We ran hybrid DFT (HSE06) on a neutral manganese vacancy (VMn) in Hf2MnCo3 (R-3m, no. 166) (24 atoms per supercell) and found that its density of states N(E) averaged over approximately EF ± 0.4 eV is 0.434 states/eV per atom, its spin polarisation of the electronic states near the Fermi level is -1.32 %, its net μ_spin per cell is 19.98 μ_B and its largest single-site spin moment (m_max) is 3.285 μ_B.
When BaPtSn3 (Fmm2, no. 42) is calculated with SevenNet-l3i5 (machine-learned potential), the C44 is 13.04 GPa, the ν_VRH is 0.399, the polycrystalline P-wave velocity is 3.221 km/s, the transverse elastic wave velocity in the polycrystal is 1.321 km/s and the Debye temperature from elastic constants is 146.8 K.
When a neutral gold vacancy (VAu) in Mg3AuN (Pm-3m, no. 221) (40 atoms per supercell) is calculated with rev-vdW-DF2, the density of states N(E) averaged over approximately EF ± 0.4 eV is 0.302 states/eV per atom.
We ran r²SCAN+rVV10 on niobium substituting for cobalt (NbCo) in B20 cobalt monosilicide (1 out of 16) and found that its substitution energy E_sub is 2.71 eV.
When Ta2BP (P63/mmc, no. 194) is calculated with DFT (r2SCAN), the volume is 14.0 A^3/atom.
We ran hybrid DFT (HSE06) on a neutral boron vacancy (VB) in Al3BN2P2 (P-4m2, no. 115) (64-site supercell, all Δμ = 0 relative to the elemental phases) (remark: doubtful: it includes the strain energy of another functional's geometry) and found that its ΔEf is 3.36 eV.
When magnesium substituting for thallium (MgTl) in TlGeI3 (Pnma, no. 62) (1 out of 8) is calculated with hybrid DFT (HSE06), the calculated largest energy gap near the Fermi level is 2.556 eV and the calculated gap between the highest occupied and lowest unoccupied levels is 0.000 eV.
We ran PBEsol+DMFT on ordered RhAl0.5Ga0.5 (P21, no. 4) and found that its long-time d-shell moment in the paramagnet (maximum over sites) is 0.052 μ_B, its maximum short-time (τ = 0) d-shell moment is 1.155 μ_B and its quasiparticle mass enhancement is 1.093.
When neutral antisite titanium on the zirconium sublattice (TiZr) (4-fold site) in Zr2TiN2 (C2/m, no. 12) (30-site supercell, all Δμ = 0 relative to the elemental phases) is calculated with optPBE-vdW (remark: doubtful: it includes the strain energy of another functional's geometry), the ΔEf is 0.15 eV.
We ran DFT-PBEsol on the (110) face of Ti2TaMn (P4/mmm, no. 123) (12.6 Å thin film) and found that its WF is 4.50 eV.
We ran DFT-PBEsol on a neutral N vacancy (next to 3 Ca, 1 Ge and 2 Sn) in Ca4Sn3GeN8 (R-3m) (32-atom cell, from the pure elements) and found that its ΔEf is 2.20 eV.
When tin substituting for aluminum (SnAl) in ordered Hf1.5Ti1.5Al (Pmmm, no. 47) (1 out of 8) is calculated with DFT (LDA) (remark: doubtful: it includes the strain energy of another functional's geometry), the substitution energy E_sub is -0.06 eV.